compound; symmetry; system; theory; remark; result
CrB-type YGe; Cmcm; (100) surface, 8.5 Å film; PBEsol; -; density of states within about 0.2 eV of the Fermi level 0.914 states/eV per atom
ErRbO₂; R-3m; -; r2SCAN+SOC; -; magnetic moment 0.74 μB/atom
Cd3Hg3S5Se; P1; neutral Cd vacancy (site 2 of 3), 36-atom cell; r2SCAN+D3(BJ)-ATM; -; "theoretical widest gap near the Fermi level 0.663 eV; theoretical gap between filled and empty levels 0.000 eV"
Co₇Nb₂ (001) surface; C2/m; film thickness 17.5 Å; BEEF-vdW; -; theoretical band gap 0.00 eV
BiCaBaBr (10-11) surface; R-3m; film thickness 13.5 Å; HISS; doubtful: it includes the strain energy of another functional's geometry; surface energy 0.45 J/m2
Al₆CuCo₅; Cmmm; -; HSE06; -; magnetic moment 0.35 μB/atom
SnSr₄P; P4/mmm; -; HSE06; doubtful: it includes the strain energy of another functional's geometry; formation energy -0.76 eV/atom
RhPCl2; -; sheet; r2SCAN; -; "lattice constant a 3.483 Å; height between the outermost atoms 4.646 Å"
Be₂RbF₅; C2; neutral Hᵢ, 32-atom supercell; PBEsol; -; "theoretical widest gap near the Fermi level 3.814 eV; theoretical gap between filled and empty levels 3.814 eV"
RbZnI3; C2/m; neutral I interstitial, 30-atom cell; r2SCAN; -; "net spin moment of the cell 1 μB; largest spin moment on one atom 0.517 μB"
GaNb₄C₃; P6₃/mmc; -; HSE06; -; "elastic constant C33 370.9 GPa; elastic constant C44 175.7 GPa; Poisson's ratio (Hill average) 0.230"
Al₄RhEuGe₂; P4/mmm; -; PBEsol; -; "density of states within about 0.4 eV of the Fermi level 0.649 states/eV per atom; spin polarisation near the Fermi level 64.18 %; largest spin moment on one atom 6.528 μB"
Ga₂Pt₂Ca (100) surface; I4/mmm; film thickness 8.2 Å; HSE06; -; work function 3.80 eV
Ir₂LaGeP (100) surface; P4/nmm; film thickness 4.1 Å; HISS+SOC; -; theoretical band gap 0.00 eV
AgPd₃; Cmmm; -; v2-sregTM; -; density of states within about 0.4 eV of the Fermi level 1.079 states/eV per atom
CaAg6Al6; C2/m; neutral Al vacancy (site 2 of 2), 26-atom cell, from the pure elements; r2SCAN; -; formation energy 0.59 eV
Bi₅SbSe₃Te₆; -; neutral Va_{Te} (site 5 of 6) in a sheet, 30-atom supercell; mTASK; doubtful; electron affinity 4.00 eV
L12 Ru₃Nb; -; Zn_{Nb}, 1 out of 8; HSE06; -; substitution energy 2.25 eV
Sn2PtSe6; R-3; -; GLLB-SC; -; hole mass (harmonic mean over directions) 0.394 m_e
Zr₄LaSe₈; R-3m; Hf_{Zr} (site 2 of 2), 1 out of 16; HSE06; -; density of states within about 0.4 eV of the Fermi level 0.278 states/eV per atom
Ni₄Ti₃; R-3; Y_{Ti}, 1 out of 12; r2SCAN; -; substitution energy 0.75 eV
RbHS; P21/m; (010) surface, 5.0 Å film; PBEsol; -; ionization potential 4.77 eV
CsRbY2Se4; P-6m2; (11-20) surface, 8.4 Å film; N12-SX; -; theoretical smallest direct gap 3.141 eV
PtFr₂H₂; I4/mmm; Rh_{Pt}, 1 out of 5; HISS; doubtful; theoretical widest gap near the Fermi level 1.370 eV
AlZrHf; P6₃/mmc; -; LDA; -; theoretical band gap 0.00 eV
MnPbBr₄; P2/m; sheet, 1L nanosheet; LDA; -; electron affinity 4.20 eV
Zn₄Pt₅Fe (110) surface; P4/mmm; film thickness 4.0 Å; r2SCAN; -; "mean distance to the nearest neighbour 2.622 Å; distance between the film's outermost nuclei 2.318 Å; shortest distance between two atoms 2.555 Å"
Mg₁₅Sb; P-6m2; neutral Arᵢ, 48-atom supercell; LDA; -; density of states within about 0.4 eV of the Fermi level 0.406 states/eV per atom
Si₄CGe₃; I-42m; N_{C}, 1 out of 8; PET-MAD-S 1.6 (machine-learned potential); -; substitution energy -0.21 eV
Sn₇CdO₈; Pmm2; neutral Va_{O} (site 2 of 5), 32-atom simulation cell, with respect to the elemental phases; r2SCAN+rVV10; -; formation energy 3.14 eV
Hf2S; P-3m1; (11-20) surface, 5.1 Å film; HISS+SOC; -; theoretical band gap 0.00 eV
ScVSb; -; (001) film, about 13 Å thick (on the ordered crystal's own axes), with Y for the outermost Sc; AM05; -; "density of states within about 0.2 eV of the Fermi level 0.859 states/eV per atom; spin polarisation near the Fermi level 2.24 %; largest spin moment on one atom 0.436 μB"